DFT results

[DFT (LDA)] La8 S1 Sb2 Se1 Te4 in C2/m (remark: doubtful: it includes the strain energy of another functional's geometry): excess enthalpy over a mechanical mixture of P2/m La4SbTe2Se and P2/m La4SbTe2S = 0.200 meV per atom